{"formula": "gas-phase dissociation WF5(NEt2) → WF5 + NEt2", "xc": "ωB97M-V//ωB97X-D3(BJ)", "remark": "not checked against measurements", "bond cleavage energy at 0 K [eV]": 2.97}